Calculated properties

[r²SCAN] Sr3Mg7Pt4 in C2/m: Im ε_inter at ħω = 0.5 eV = 79, Im ε_inter at ħω = 0.75 eV = 52, Im ε_inter at ħω = 1 eV = 35, Im ε_inter at ħω = 1.25 eV = 28, Im ε_inter at ħω = 1.5 eV = 23, Im ε_inter at ħω = 2 eV = 14
[r²SCAN] Ta2RuPt in C2/m: Im ε_inter at ħω = 3 eV = 18, Im ε_inter at ħω = 5 eV = 14
[r²SCAN] PdAgZn5 in Imma: Im ε_inter at ħω = 0.5 eV = 95, Im ε_inter at ħω = 0.75 eV = 49, Im ε_inter at ħω = 1 eV = 36, Im ε_inter at ħω = 1.25 eV = 29, Im ε_inter at ħω = 1.5 eV = 19, Im ε_inter at ħω = 2 eV = 14
[r2SCAN+rVV10] La2YSe3 in P-3m1: Im ε_inter at ħω = 0.5 eV = 15, Im ε_inter at ħω = 0.75 eV = 5.1, Im ε_inter at ħω = 1 eV = 2.7, Im ε_inter at ħω = 1.25 eV = 2.1, Im ε_inter at ħω = 1.5 eV = 2.1, Im ε_inter at ħω = 2 eV = 2.5
[r²SCAN] Nb6IrGa in Pm-3: Im ε_inter at ħω = 3 eV = 20, Im ε_inter at ħω = 5 eV = 11
[r²SCAN] Zr3Ag2Zn4 in P-3m1: Im ε_inter at ħω = 0.5 eV = 59, Im ε_inter at ħω = 0.75 eV = 46, Im ε_inter at ħω = 1 eV = 36, Im ε_inter at ħω = 1.25 eV = 35, Im ε_inter at ħω = 1.5 eV = 27, Im ε_inter at ħω = 2 eV = 20
[r²SCAN] B2 VRu: Im ε_inter at ħω = 3 eV = 35, Im ε_inter at ħω = 5 eV = 12
[r²SCAN] La2RhSn6 in Amm2: Im ε_inter at ħω = 0.5 eV = 57, Im ε_inter at ħω = 0.75 eV = 46, Im ε_inter at ħω = 1 eV = 32, Im ε_inter at ħω = 1.25 eV = 23, Im ε_inter at ħω = 1.5 eV = 18, Im ε_inter at ħω = 2 eV = 19
[r²SCAN] BaAu4Al8Ge in P4mm: Im ε_inter at ħω = 0.5 eV = 76, Im ε_inter at ħω = 0.75 eV = 58, Im ε_inter at ħω = 1 eV = 35, Im ε_inter at ħω = 1.25 eV = 20, Im ε_inter at ħω = 1.5 eV = 14, Im ε_inter at ħω = 2 eV = 9.4
[r²SCAN] HfRhIrGa in I-4m2: Im ε_inter at ħω = 0.5 eV = 9.9, Im ε_inter at ħω = 0.75 eV = 10, Im ε_inter at ħω = 1 eV = 11, Im ε_inter at ħω = 1.25 eV = 12, Im ε_inter at ħω = 1.5 eV = 12, Im ε_inter at ħω = 2 eV = 17
[r²SCAN] ScMgPt2 in P4/mmm: Im ε_inter at ħω = 0.5 eV = 23, Im ε_inter at ħω = 0.75 eV = 37, Im ε_inter at ħω = 1 eV = 37, Im ε_inter at ħω = 1.25 eV = 21, Im ε_inter at ħω = 1.5 eV = 23, Im ε_inter at ħω = 2 eV = 23
[r²SCAN] Ca5Pd6Si6 in Im-3m: Im ε_inter at ħω = 3 eV = 9.3, Im ε_inter at ħω = 5 eV = 5.5
[r²SCAN] SrRhSi2 in P21/m: Im ε_inter at ħω = 3 eV = 11, Im ε_inter at ħω = 5 eV = 7.1
[r²SCAN] Ba4SrPa3O12 in Im-3m: Im ε_inter at ħω = 0.5 eV = 0.00, Im ε_inter at ħω = 0.75 eV = 0.08, Im ε_inter at ħω = 1 eV = 0.29, Im ε_inter at ħω = 1.25 eV = 0.05, Im ε_inter at ħω = 1.5 eV = 0.07, Im ε_inter at ħω = 2 eV = 0.22